crystal	theory	average volume per atom [Å3/atom]
CuAu-ordered GaAs0.5P0.5	r2SCAN+rVV10	21.2